Calculated properties

## Zr replacing one Ni atom at a depth of 0.7 Å in Ni-terminated δ-Ni2Si(100), b < a < c setting
BEEF-vdW on rescaled rev-vdW-DF2 geometries results
remark: the same calculation in rev-vdW-DF2 missed its lab check on pure metals; the clean slab may be magnetic
substitution energy (Zr taken from solid Zr, Ni returned to ferromagnetic solid Ni): 0.47 eV

## P-for-Ta substitution in amorphous Ir45Ta55, mean across local environments, one per site
PBEsol on r2SCAN geometries results
remark: not checked against measurements; a learned potential made the glass; only 2 sites gave a value
substitution energy (against bulk P and bulk Ta): -0.73 eV

## Mo substituting for one Si atom at a depth of 2.6 Å in Si/Ti-terminated Ti5Si3(0001)
r2SCAN+rVV10 on rescaled rev-vdW-DF2 geometries results
remark: the same calculation in rev-vdW-DF2 missed its lab check on pure metals; the slab may have a lower magnetic state
substitution energy (Mo taken from solid Mo, Si returned to solid Si): 2.81 eV
segregation energy (from the like site 5.1 Å deep, negative if this site is favored): -0.32 eV

## Ir in place of one W atom 3.1 Å below the W(100) surface
r2SCAN+rVV10 on rescaled rev-vdW-DF2 geometries results
remark: the same calculation in rev-vdW-DF2 missed its lab check on pure metals
substitution energy (Ir taken from solid Ir, W returned to solid W): 1.05 eV
segregation energy (from the like site 4.6 Å deep, negative if this site is favored): 0.52 eV

## Ta substituted for one N atom 2.1 Å below the TiN(100) surface, Ta shifts off the site during geometry optimization
rev-vdW-DF2 results
remark: this method missed its lab check on pure metals; metastable, as a structure with a displaced host atom lies over 1 eV lower
substitution energy (Ta taken from solid Ta, N returned to gaseous NH3 minus 3/2 H2): 11.74 eV
segregation energy (from the like site 4.3 Å deep, negative if this site is favored): 0.32 eV

## Au-for-Ni substitution in amorphous Ni60Nb40, mean across local environments, one per site
RPBE on r2SCAN geometries results
remark: not checked against measurements; a learned potential made the glass; only 2 sites gave a value
substitution energy (against bulk Au and bulk Ni): 0.68 eV

## Ir_Al in RuAl(100) (Al-terminated, top-plane site)
r2SCAN+rVV10 on rescaled rev-vdW-DF2 geometries results
remark: the same calculation in rev-vdW-DF2 missed its lab check on pure metals
substitution energy (Ir taken from solid Ir, Al returned to solid Al): 2.61 eV
segregation energy (from the like site 5.8 Å deep, negative if this site is favored): 0.28 eV

## K on Ni's site in amorphous Ni60Nb40, mean over sites
DFT-r2SCAN results
remark: not checked against measurements; a learned potential made the glass; only 2 sites gave a value
substitution energy (against bulk K and bulk Ni): 5.73 eV